## TaTiGe$_{2}$ (Pmm2)
PET-OMAD-S (machine-learned potential) results
atomic volume: 16.0 Å3/atom